Calculated properties

Fr2NaCdF6 [Fm-3m] by r2SCAN meta-GGA -> lightness (L*) 50, a* value 2, b* 69, chroma (C*_ab) 69
Ti2Co2Ir2ZnIn [P-4m2] by r2SCAN meta-GGA -> lightness (L*) 78, a* value -1, b* -2, chroma (C*_ab) 2
tantalum trisulfide [P21/m] by r²SCAN+rVV10 -> lightness (L*) 70, a* value 0.00, b* 12, chroma (C*_ab) 12
CaLaGa [P63/mmc] by r2SCAN meta-GGA -> lightness (L*) 80, a* value -2, b* 1, chroma (C*_ab) 2
SmPdAl [Pnma] by r2SCAN meta-GGA -> lightness (L*) 79, a* value -1, b* 5, chroma (C*_ab) 5
Mo3Cr3Si2 [R32] by r2SCAN meta-GGA -> lightness (L*) 83, a* value 0.00, b* 2, chroma (C*_ab) 2
Ca2Cu2Sn3 [C2/m] by r2SCAN meta-GGA -> lightness (L*) 80, a* value 2, b* 1, chroma (C*_ab) 3
Eu2Ru2O7 [Fd-3m] by r2SCAN meta-GGA -> lightness (L*) 55, a* value 6, b* -3, chroma (C*_ab) 7
Ca2Rh2Al3 [C2/m] by r2SCAN meta-GGA -> lightness (L*) 75, a* value -1, b* 0.00, chroma (C*_ab) 1
Cu6GeSi [P4/mmm] by r2SCAN meta-GGA -> lightness (L*) 89, a* value 1, b* 25, chroma (C*_ab) 25
SrCoC [P21/c] by r2SCAN meta-GGA -> lightness (L*) 73, a* value -1, b* 4, chroma (C*_ab) 4
Ag5Se2F2 [C2/m] by r2SCAN meta-GGA -> lightness (L*) 50, a* value 4, b* -7, chroma (C*_ab) 8
CaBi3 [Cmcm] by r²SCAN+rVV10 -> lightness (L*) 89, a* value -1, b* 10, chroma (C*_ab) 10
Sc2MgPd2 [P4/mbm] by r2SCAN meta-GGA -> lightness (L*) 78, a* value 1, b* 8, chroma (C*_ab) 8
Y3RhPt2InGe2 [Amm2] by r2SCAN meta-GGA -> lightness (L*) 74, a* value 1, b* 0.00, chroma (C*_ab) 1
Ti2Pt9Ga [P4/mmm] by r2SCAN meta-GGA -> lightness (L*) 83, a* value -2, b* -1, chroma (C*_ab) 2
LaSb [P4/mmm] by r²SCAN+rVV10 -> lightness (L*) 75, a* value 4, b* -1, chroma (C*_ab) 4
Ni2Al5 [P63/mmc] by r2SCAN meta-GGA -> lightness (L*) 83, a* value -3, b* 1, chroma (C*_ab) 3
Sc2GaAlC [P4/mmm] by r2SCAN meta-GGA -> lightness (L*) 77, a* value 1, b* 2, chroma (C*_ab) 2
HfVB3 [Cmcm] by r2SCAN meta-GGA -> lightness (L*) 76, a* value 3, b* 1, chroma (C*_ab) 3
Sc6O5N [C2/m] by r2SCAN meta-GGA -> lightness (L*) 94, a* value -1, b* 8, chroma (C*_ab) 8
Sc2RhAu [P4/mmm] by r2SCAN meta-GGA -> lightness (L*) 69, a* value 5, b* 13, chroma (C*_ab) 14
V4WFe [P4/mmm] by r2SCAN meta-GGA -> lightness (L*) 81, a* value 1, b* 3, chroma (C*_ab) 3
EuMn2As2 [P-3m1] by r2SCAN meta-GGA -> lightness (L*) 66, a* value 2, b* -2, chroma (C*_ab) 3
Y3Mg3PtGa2 [P-62m] by r2SCAN meta-GGA -> lightness (L*) 82, a* value -6, b* 7, chroma (C*_ab) 9
CsPd2Bi [Pmmn] by r²SCAN+rVV10 -> lightness (L*) 67, a* value 3, b* -4, chroma (C*_ab) 5
Ba2PtZn6Al [R-3m] by r2SCAN meta-GGA -> lightness (L*) 82, a* value -1, b* 4, chroma (C*_ab) 5
Ni8Sn2Ge [Immm] by r2SCAN meta-GGA -> lightness (L*) 79, a* value 1, b* 12, chroma (C*_ab) 12
Ca2PdZn3Al4 [P-4m2] by r2SCAN meta-GGA -> lightness (L*) 80, a* value 2, b* 2, chroma (C*_ab) 3
FePt5Ag2 [I4/mmm] by r2SCAN meta-GGA -> lightness (L*) 85, a* value 0.00, b* 1, chroma (C*_ab) 1
Nb2FePt [P4/mmm] by r2SCAN meta-GGA -> lightness (L*) 81, a* value 1, b* 1, chroma (C*_ab) 1
Y3Mg4Rh4 [Immm] by r2SCAN meta-GGA -> lightness (L*) 83, a* value 1, b* 5, chroma (C*_ab) 6